DFT results

crystal & system & functional & remark & bond length d_Ge–F in the product for the bond formed in the reaction [Å] \\
\hline
pristine rutile GeO2(110) & etch step *GeF3 + HF(g) → *GeF3-F + H (on 1 O) (HF splitting its H-F bond; once the site has reacted with 3 HF), in-plane cell area of 1.07 nm² & r2SCAN+rVV10 & sensitive to the slab's thickness & 1.79 \\